| compound | symmetry | system | method | remark | result |
|---|---|---|---|---|---|
| BiZrSc | P4/nmm | - | r²SCAN | - | ΔH_f -0.6 eV/atom |
| Sn2Au2Sr | P4/nmm | - | PBEsol+D3(BJ) | doubtful | average DOS within approximately ±0.2 eV of the Fermi level 0.400 states/eV per atom |
| Ag5Li3 | P4/mmm | at 6 GPa | LAK | - | average DOS within approximately ±0.2 eV of the Fermi level 0.307 states/eV per atom |
| Li2GeTe3 | Cm | Cm order | HSE | - | hole conductivity effective mass (directional harmonic mean) 0.255 m_0 |
| MgHg2Be2S5 | I-4m2 | - | PET-OMat-S (machine-learned potential) | - | bulk modulus B 64 GPa |
| FeB-type MnB | - | +1.5% uniaxial strain along [010] | optPBE-vdW | - | average DOS within approximately ±0.2 eV of the Fermi level 0.603 states/eV per atom; spin polarization P close to the Fermi level 29.44 %; highest spin magnetic moment among all atomic sites 1.814 μ_B |
| C18H4F4N4S4 | P-1 | at 1 GPa | rVV10 | doubtful | electron band mass 1.70 m_0 |
| Sn4Rh3 | R-3m | - | GGA-PBEsol | doubtful: the cell is unstable against strain in DFT | second-order elastic constant C11 115.1 GPa; second-order elastic constant C12 178.4 GPa; second-order elastic constant C13 114.7 GPa; second-order elastic constant C33 180.0 GPa; second-order elastic constant C44 -11.18 GPa |
| WTiAg2O6 | R3 | - | HSE | - | computed direct band gap 3.661 eV |
| Fe8Rh3Mn2Ni3 | Amm2 | - | MACE-MPA-0 (machine-learned potential) | - | ΔH_f 0.0 eV/atom |
| Pt2AuAl | P4/mmm | - | MS1 | - | cell volume per atom 15 Å³/atom |
| SnCd6SSe6 | R3m | - | GGA-PBEsol | - | bulk modulus B 70 GPa |